Calculated properties

orthorhombic CsRbAu₂O₄ (No. 38) | AM05 | lowest optical-branch frequency at the BZ center (negative for an imaginary mode): 44.43 cm-1